First-principles data

1. bare tungsten(110), reaction C6H13S* + H2O → HexSH + OH* at a full inhibitor layer of hexanethiol (bound by HexSH → C6H13S* + ½ H2; 6.1 per nm²), simulation cell cross-section 1.48 nm²: RPBE//r2SCAN+rVV10 (remark: r2SCAN+rVV10 missed its lab check on layers' densities and losses; a higher saddle may lie on the way; an unconfirmed saddle; the reference surface relaxed to a lower form; the saddle may be that of another motion) transition-state energy referenced to the reactants at infinite separation 1.65 eV
2. C on O's site in a stack of monoclinic HfO₂(010) between TiN(001) electrodes with 7.5 more O per nm², 1.0 angstrom from the electrode's outer atomic plane at interface no. 1, bonding partners 1 Hf and 1 Ti, 9.4×10¹³ per square centimetre: LAK (remark: one site in one model; the defect moves or rebonds away from this site) Bader electron transfer from the defect to the electrode 1.20, net Bader charge of the C atom 0.29 e